Relaxed structures from a DFT study of interstitial N at the C core of the 90° Shockley partial in SiC (F-43m)

They can include metastable forms and reference structures, such as a clean host or a free molecule. Learned potentials proposed many of the starting structures, and made any amorphous part.

The defect in the dipole's cell (C288NSi288, net moment 1 μB), relaxed in r2SCAN:
577
Lattice="15.0888 -15.1411 0.0158 16.9147 15.1411 -0.0209 0 0 12.3218" pbc="T T T"
Si 17.459 -12.284 0.011
C 12.055 -10.415 0.012
Si 13.838 -9.779 0.01
C 8.442 -7.882 0.017
C 13.823 -7.883 0.007
Si 15.608 -7.255 0.006
C 15.643 -5.365 0.006
C 20.93 -5.378 0.005
Si 22.705 -4.777 0.021
Si 6.601 -4.695 0.01
Si 17.429 -4.735 0.004
C 22.758 -2.892 0.028
C 27.851 -2.916 0.001
C 6.525 -2.804 0.005
C 12.192 -2.824 0.001
C 17.529 -2.847 0.004
Si 2.877 -2.195 0.009
Si 14.029 -2.199 0.003
Si 19.322 -2.222 0
C 2.62 -0.308 0.031
C 14.285 -0.315 0.004
Si 0.816 0.322 0.002
Si 6.051 0.362 0.016
C 16.273 2.21 -0.001
C 21.665 2.163 -0.004
C 27.269 2.155 0.014
Si 18.073 2.843 -0.001
Si 29.046 2.829 -0.003
Si 12.822 2.898 -0.001
C 18.151 4.734 0.001
C 23.544 4.684 0.031
C 12.867 4.764 0.002
Si 25.35 5.331 0.006
Si 14.629 5.377 0
Si 19.947 5.357 0.006
C 9.341 7.246 -0.008
C 14.637 7.254 0
C 19.966 7.254 0.001
Si 11.104 7.857 0.009
Si 16.401 7.888 -0.004
Si 21.756 7.887 0.005
C 11.082 9.723 0.03
C 16.366 9.774 -0.01
C 21.732 9.789 -0.005
Si 12.831 10.357 -0.003
Si 18.129 10.409 -0.01
C 18.034 12.298 -0.018
Si 24.527 -2.271 0.134
Si 10.91 0.501 0.138
Si 23.528 2.761 0.075
C 25.16 -0.465 0.757
Si 8.811 0.506 1.166
C 9.409 -2.732 1.449
C 26.655 -0.492 1.38
C 13.058 -12.936 1.548
C 14.74 -10.405 1.549
C 20.032 -10.366 1.53
Si 16.508 -9.771 1.548
C 11.13 -7.886 1.548
C 16.492 -7.884 1.546
C 21.778 -7.88 1.536
Si 12.93 -7.254 1.548
Si 23.548 -7.29 1.546
Si 18.263 -7.25 1.544
C 12.965 -5.353 1.548
C 18.292 -5.368 1.544
C 7.55 -5.297 1.547
Si 20.067 -4.752 1.544
Si 9.367 -4.661 1.508
Si 14.77 -4.73 1.547
C 20.146 -2.867 1.541
C 14.873 -2.838 1.55
Si 11.335 -2.152 1.527
Si 16.687 -2.205 1.544
C 22.164 -0.378 1.503
C 16.909 -0.317 1.539
Si 18.72 0.314 1.521
Si 30.194 0.311 1.515
C 3.262 2.229 1.533
C 13.644 2.218 1.54
C 18.947 2.203 1.538
C 8.447 2.32 1.465
Si 15.42 2.849 1.541
Si 20.782 2.816 1.546
Si 4.983 2.905 1.516
Si 10.198 2.947 1.523
C 15.494 4.736 1.54
C 20.84 4.717 1.548
C 26.243 4.668 1.542
C 10.219 4.796 1.535
Si 6.698 5.404 1.506
Si 11.989 5.381 1.539
Si 17.273 5.369 1.54
C 11.99 7.244 1.546
C 17.291 7.259 1.538
C 22.666 7.255 1.549
Si 13.75 7.871 1.54
Si 19.071 7.892 1.539
C 13.719 9.746 1.538
C 19.042 9.788 1.533
Si 15.467 10.393 1.531
Si 20.822 10.431 1.534
C 15.38 12.278 1.519
Si 17.117 12.93 1.521
C 16.901 14.821 1.519
Si 14.818 -12.295 1.551
Si 11.132 -9.803 1.553
Si 7.544 -7.23 1.559
C 23.546 -5.442 1.554
Si 25.295 -4.829 1.608
C 3.827 -2.813 1.554
Si 21.922 -2.271 1.554
Si 26.982 -2.337 1.56
Si 5.611 -2.144 1.567
C 5.338 -0.257 1.613
C 11.751 -0.3 1.589
Si 3.483 0.344 1.563
Si 13.493 0.327 1.56
Si 26.271 2.73 1.56
Si 22.65 5.334 1.57
C 25.268 -2.986 1.684
C 24.372 2.121 1.666
Si 23.912 0.245 1.912
C 9.088 -0.277 2.893
Si 8.599 -2.104 3.021
C 29.311 -0.337 3.016
Si 21.332 0.271 3.034
Si 27.452 0.265 2.969
Si 7.577 2.948 3.014
C 7.58 4.802 3.041
C 15.718 -12.926 3.09
Si 17.467 -12.286 3.093
C 12.054 -10.42 3.089
C 17.397 -10.401 3.087
Si 13.837 -9.781 3.088
Si 19.151 -9.76 3.081
C 8.442 -7.882 3.097
C 13.825 -7.886 3.086
C 19.133 -7.887 3.082
Si 15.609 -7.256 3.085
Si 20.897 -7.273 3.078
Si 10.237 -7.23 3.085
C 15.645 -5.366 3.085
C 20.905 -5.415 3.083
C 10.256 -5.302 3.071
Si 22.671 -4.845 3.087
Si 12.08 -4.704 3.088
Si 17.431 -4.735 3.083
Si 6.652 -4.637 3.094
C 22.676 -3.019 3.085
C 27.867 -2.917 3.095
C 12.161 -2.806 3.097
C 17.531 -2.847 3.082
C 6.646 -2.669 3.092
Si 2.871 -2.198 3.088
Si 14.018 -2.192 3.093
Si 19.321 -2.222 3.079
C 2.63 -0.307 3.088
C 14.283 -0.308 3.116
C 19.535 -0.333 3.064
Si 0.831 0.323 3.072
Si 10.86 0.346 3.091
Si 16.085 0.325 3.093
C 11.012 2.237 3.059
C 16.277 2.213 3.081
C 21.65 2.161 3.104
C 27.254 2.165 3.067
C 5.822 2.352 3.068
Si 18.077 2.846 3.079
Si 29.039 2.822 3.062
Si 12.787 2.853 3.074
C 12.846 4.733 3.078
C 18.155 4.739 3.081
C 23.542 4.69 3.132
Si 25.351 5.331 3.088
Si 9.342 5.4 3.071
Si 14.618 5.361 3.079
Si 19.951 5.364 3.086
C 14.631 7.242 3.078
C 9.34 7.252 3.077
C 19.975 7.268 3.08
Si 11.11 7.845 3.09
Si 16.397 7.882 3.077
Si 21.77 7.908 3.085
C 11.097 9.696 3.109
C 16.364 9.768 3.072
C 21.763 9.831 3.075
Si 12.836 10.35 3.085
Si 18.127 10.406 3.071
C 18.032 12.295 3.063
Si 14.48 12.913 3.053
Si 24.361 -2.35 3.238
Si 6.013 0.502 3.216
Si 23.527 2.769 3.19
C 23.833 -0.514 3.73
Si 8.105 0.511 4.251
C 22.299 -0.5 4.417
C 26.766 -0.383 4.526
C 8.437 2.321 4.549
C 13.044 -12.939 4.624
Si 14.812 -12.3 4.629
C 14.736 -10.409 4.629
C 20.03 -10.363 4.63
Si 11.151 -9.78 4.63
Si 16.505 -9.774 4.628
C 11.141 -7.873 4.623
C 16.489 -7.887 4.626
C 21.779 -7.88 4.619
Si 18.26 -7.254 4.622
Si 23.548 -7.284 4.633
Si 7.543 -7.231 4.638
Si 12.936 -7.248 4.625
C 12.971 -5.352 4.622
C 18.288 -5.375 4.624
C 23.548 -5.43 4.637
C 7.549 -5.301 4.633
Si 20.061 -4.766 4.621
Si 9.364 -4.663 4.623
Si 14.775 -4.73 4.625
C 20.135 -2.891 4.621
C 3.809 -2.832 4.624
C 14.882 -2.841 4.625
C 9.401 -2.735 4.62
Si 21.907 -2.328 4.608
Si 26.974 -2.278 4.612
Si 16.694 -2.204 4.623
Si 5.576 -2.145 4.629
C 16.928 -0.318 4.624
Si 3.42 0.335 4.648
Si 18.728 0.317 4.607
Si 30.17 0.308 4.574
C 3.254 2.229 4.623
C 13.631 2.221 4.621
C 18.941 2.208 4.621
Si 15.417 2.848 4.62
Si 20.766 2.825 4.624
Si 26.345 2.808 4.635
Si 4.978 2.91 4.62
Si 10.192 2.901 4.597
C 15.49 4.735 4.621
C 20.835 4.725 4.629
C 26.281 4.713 4.622
C 10.215 4.766 4.606
Si 6.699 5.401 4.592
Si 11.984 5.365 4.62
Si 17.271 5.367 4.621
C 11.991 7.228 4.625
C 17.289 7.256 4.619
C 22.663 7.262 4.631
Si 13.751 7.862 4.62
Si 19.069 7.888 4.62
C 13.724 9.734 4.618
C 19.038 9.781 4.613
Si 15.468 10.393 4.611
Si 20.816 10.422 4.614
C 15.381 12.283 4.598
Si 17.119 12.931 4.601
C 16.901 14.824 4.587
Si 25.309 -4.836 4.66
C 25.291 -2.986 4.697
Si 11.292 -2.154 4.652
C 5.164 -0.283 4.683
C 11.568 -0.269 4.696
Si 13.427 0.34 4.651
C 24.563 2.141 4.733
Si 22.644 5.345 4.65
Si 25.018 0.252 4.901
C 7.825 -0.284 5.961
Si 21.487 0.267 6.049
C 27.86 -2.924 6.147
Si 8.319 -2.138 6.094
C 19.618 -0.336 6.105
C 29.369 -0.341 6.125
Si 27.576 0.258 6.072
C 21.682 2.163 6.136
C 5.873 2.256 6.145
Si 7.587 2.935 6.102
C 7.578 4.79 6.127
Si 9.343 5.386 6.146
C 18.034 12.298 6.146
Si 14.481 12.905 6.135
C 15.71 -12.927 6.173
Si 17.459 -12.285 6.173
C 12.055 -10.416 6.171
C 17.395 -10.397 6.169
Si 13.838 -9.779 6.171
Si 19.148 -9.742 6.163
C 8.443 -7.882 6.178
C 13.824 -7.883 6.168
C 19.138 -7.868 6.163
Si 15.609 -7.254 6.167
Si 20.907 -7.253 6.16
Si 10.241 -7.241 6.165
C 15.645 -5.363 6.167
C 20.929 -5.38 6.164
C 10.271 -5.329 6.151
Si 22.703 -4.787 6.176
Si 6.601 -4.695 6.172
Si 12.089 -4.716 6.163
Si 17.433 -4.733 6.164
C 22.759 -2.902 6.175
C 6.525 -2.804 6.167
C 12.192 -2.824 6.162
C 17.537 -2.844 6.163
Si 2.877 -2.195 6.173
Si 14.03 -2.198 6.165
Si 19.335 -2.22 6.153
C 2.618 -0.308 6.196
C 14.287 -0.314 6.166
Si 0.813 0.321 6.169
Si 16.085 0.323 6.156
Si 6.051 0.361 6.178
C 16.273 2.211 6.161
C 27.271 2.154 6.163
C 11.068 2.346 6.153
Si 18.075 2.844 6.159
Si 23.541 2.756 6.214
Si 29.046 2.828 6.155
Si 12.821 2.898 6.161
C 18.151 4.734 6.163
C 23.548 4.681 6.187
C 12.866 4.763 6.164
Si 25.352 5.33 6.165
Si 14.628 5.377 6.163
Si 19.947 5.357 6.168
C 9.34 7.241 6.154
C 14.637 7.254 6.163
C 19.966 7.254 6.164
Si 11.11 7.839 6.165
Si 16.4 7.888 6.159
Si 21.755 7.888 6.169
C 11.093 9.693 6.178
C 16.365 9.774 6.154
C 21.731 9.789 6.158
Si 12.835 10.348 6.152
Si 18.129 10.409 6.153
Si 24.538 -2.346 6.274
Si 10.909 0.501 6.3
C 25.079 -0.53 6.646
Si 8.81 0.506 7.328
C 26.591 -0.506 7.45
C 9.409 -2.733 7.61
C 22.161 -0.363 7.644
C 8.447 2.32 7.627
C 13.051 -12.937 7.709
Si 14.814 -12.297 7.713
C 14.739 -10.407 7.71
C 20.031 -10.366 7.691
Si 11.131 -9.807 7.713
Si 16.507 -9.771 7.709
C 11.13 -7.889 7.708
C 16.493 -7.884 7.706
C 21.776 -7.88 7.697
Si 12.93 -7.255 7.709
Si 23.545 -7.293 7.708
Si 7.545 -7.233 7.72
Si 18.263 -7.249 7.704
C 12.966 -5.353 7.709
C 18.295 -5.367 7.704
C 23.543 -5.443 7.715
C 7.55 -5.299 7.708
Si 25.307 -4.873 7.747
Si 9.367 -4.662 7.669
Si 14.771 -4.73 7.708
Si 20.07 -4.749 7.704
C 20.156 -2.864 7.699
C 3.827 -2.813 7.716
C 14.877 -2.837 7.71
Si 21.933 -2.26 7.705
Si 26.981 -2.338 7.686
Si 11.335 -2.152 7.688
Si 16.693 -2.204 7.702
Si 5.611 -2.144 7.729
C 16.928 -0.318 7.691
Si 3.483 0.344 7.726
Si 13.494 0.328 7.721
Si 18.752 0.31 7.665
Si 30.166 0.309 7.678
C 3.261 2.229 7.695
C 13.644 2.219 7.702
C 18.958 2.199 7.693
Si 26.271 2.719 7.707
Si 15.421 2.85 7.703
Si 20.793 2.806 7.698
Si 4.983 2.905 7.678
Si 10.198 2.947 7.685
C 15.494 4.736 7.702
C 20.845 4.709 7.706
C 26.243 4.661 7.699
C 10.219 4.796 7.698
Si 22.655 5.323 7.729
Si 6.697 5.403 7.668
Si 11.989 5.38 7.703
Si 17.273 5.368 7.702
C 11.989 7.241 7.711
C 22.668 7.249 7.711
C 17.29 7.259 7.7
Si 13.748 7.873 7.703
Si 19.071 7.891 7.701
C 13.715 9.75 7.702
C 19.042 9.787 7.696
Si 15.464 10.396 7.694
Si 20.822 10.431 7.696
C 15.373 12.281 7.682
Si 17.111 12.931 7.684
C 16.885 14.821 7.683
C 25.3 -3.05 7.788
C 5.338 -0.257 7.775
C 11.752 -0.3 7.75
Si 23.954 0.206 7.845
C 24.38 2.082 7.799
C 9.089 -0.277 9.054
Si 27.36 0.255 9.144
C 17.397 -10.4 9.248
Si 13.833 -9.784 9.249
Si 19.151 -9.757 9.242
C 13.823 -7.888 9.247
C 19.135 -7.884 9.243
Si 15.608 -7.257 9.246
Si 20.899 -7.267 9.24
Si 10.236 -7.233 9.245
C 15.645 -5.367 9.246
C 20.909 -5.405 9.244
C 10.256 -5.304 9.232
Si 12.08 -4.705 9.248
Si 17.432 -4.735 9.244
C 22.703 -2.979 9.249
C 17.534 -2.848 9.242
Si 2.869 -2.198 9.249
Si 19.325 -2.225 9.238
Si 8.6 -2.104 9.182
C 2.625 -0.307 9.248
C 19.54 -0.337 9.223
C 29.262 -0.336 9.179
Si 0.824 0.323 9.232
Si 16.095 0.323 9.248
Si 21.33 0.277 9.191
C 11.012 2.237 9.22
C 16.281 2.211 9.24
C 27.234 2.158 9.227
C 5.822 2.353 9.229
Si 18.082 2.841 9.237
Si 29.029 2.813 9.222
Si 7.577 2.949 9.175
Si 12.787 2.854 9.236
C 12.845 4.734 9.242
C 18.157 4.735 9.24
C 7.579 4.804 9.202
Si 25.353 5.323 9.248
Si 9.342 5.401 9.232
Si 14.617 5.363 9.241
Si 19.955 5.358 9.245
C 14.629 7.244 9.242
C 9.338 7.255 9.24
C 19.977 7.264 9.24
Si 16.396 7.882 9.239
Si 21.772 7.903 9.245
C 16.361 9.77 9.234
C 21.763 9.828 9.236
Si 12.826 10.362 9.247
Si 18.125 10.406 9.233
C 18.028 12.295 9.224
Si 14.464 12.919 9.213
C 15.716 -12.926 9.251
Si 17.465 -12.285 9.254
C 12.049 -10.426 9.251
C 8.442 -7.888 9.257
Si 22.675 -4.824 9.25
Si 6.653 -4.638 9.254
C 27.846 -2.896 9.253
C 12.162 -2.806 9.257
C 6.647 -2.67 9.253
Si 24.442 -2.405 9.292
Si 14.02 -2.192 9.252
N 24.272 -0.667 9.301
C 14.289 -0.309 9.273
Si 10.86 0.347 9.252
C 21.657 2.157 9.266
Si 23.536 2.734 9.343
C 23.55 4.666 9.288
Si 11.108 7.847 9.257
C 11.091 9.699 9.276
Si 6.014 0.502 9.376
Si 8.105 0.512 10.412
C 23.6 -0.445 10.558
C 22.137 -0.46 10.708
Si 30.155 0.308 10.73
C 8.437 2.322 10.71
C 16.892 14.824 10.744
C 13.037 -12.94 10.785
Si 14.808 -12.301 10.789
C 14.735 -10.41 10.79
C 20.031 -10.361 10.791
Si 11.151 -9.781 10.792
Si 16.504 -9.775 10.788
C 11.141 -7.873 10.785
C 16.489 -7.888 10.787
C 21.78 -7.875 10.78
Si 18.259 -7.255 10.784
Si 23.548 -7.276 10.794
Si 7.544 -7.234 10.797
Si 12.936 -7.249 10.786
C 12.971 -5.353 10.783
C 18.286 -5.377 10.786
C 23.546 -5.418 10.8
C 7.549 -5.303 10.793
Si 20.058 -4.767 10.786
Si 25.3 -4.811 10.83
Si 9.364 -4.664 10.784
Si 14.774 -4.731 10.785
C 20.129 -2.896 10.785
C 3.809 -2.832 10.783
C 14.882 -2.842 10.785
C 9.401 -2.736 10.78
Si 21.898 -2.331 10.789
Si 26.963 -2.261 10.792
Si 11.292 -2.155 10.812
Si 16.693 -2.206 10.783
Si 5.576 -2.145 10.789
C 26.72 -0.374 10.764
C 5.164 -0.283 10.842
C 16.927 -0.32 10.783
Si 3.421 0.336 10.807
Si 13.43 0.339 10.809
Si 18.725 0.315 10.772
C 3.255 2.23 10.783
C 13.633 2.22 10.781
C 18.942 2.204 10.781
Si 15.419 2.846 10.778
Si 20.768 2.819 10.79
Si 26.344 2.811 10.8
Si 4.979 2.911 10.781
Si 10.193 2.903 10.758
C 15.492 4.734 10.78
C 20.837 4.72 10.79
C 26.282 4.714 10.785
C 10.215 4.769 10.767
Si 22.647 5.335 10.808
Si 6.699 5.404 10.753
Si 11.983 5.371 10.784
Si 17.273 5.365 10.78
C 11.988 7.236 10.793
C 17.29 7.255 10.778
C 22.665 7.255 10.789
Si 13.748 7.868 10.782
Si 19.07 7.886 10.779
C 13.717 9.743 10.78
C 19.038 9.78 10.772
Si 15.464 10.396 10.771
Si 20.816 10.421 10.773
C 15.372 12.286 10.758
Si 17.112 12.932 10.76
C 25.275 -2.947 10.856
C 11.57 -0.27 10.856
C 24.566 2.148 10.916
Si 25.031 0.298 11.357
C 7.825 -0.284 12.121
C 15.711 -12.927 12.331
C 17.396 -10.397 12.329
Si 19.149 -9.741 12.323
C 19.139 -7.868 12.324
Si 20.908 -7.251 12.322
Si 10.241 -7.241 12.326
C 10.271 -5.329 12.312
Si 12.089 -4.716 12.323
Si 8.319 -2.138 12.254
C 19.567 -0.334 12.301
C 29.384 -0.342 12.292
Si 16.082 0.322 12.316
Si 21.394 0.271 12.283
Si 27.601 0.256 12.273
C 5.874 2.257 12.305
C 11.069 2.346 12.313
Si 7.587 2.936 12.262
C 7.579 4.793 12.287
Si 9.344 5.39 12.306
Si 14.479 12.905 12.301
